Calculated properties

rhombohedral perovskite CuLaO3 (uniaxial [11-20] strain of +2%) was studied in PBEsol+DMFT, where its largest lasting moment of a d shell in the paramagnet equals 0.109 μB, its largest instantaneous moment of a d shell equals 0.939 μB and its mass enhancement of the quasiparticles equals 1.318.